Calculated properties

According to PBEsol, ZrMo5N6 (No. 12) (ε_biax = +3% in the (010) plane) has a volume of 10.5 Å³ per atom.
At the PBEsol level, Nb2WCN2 (No. 156) shows a volume of 10.6 Å³ per atom.
At the PBEsol level, HoOs2Pb2 (No. 139) shows a volume of 22.4 Å³ per atom.
According to PBE, BaPb2As2O8 (P1) (+1% biaxial strain in the (010) plane) has a volume of 16.6 Å³ per atom.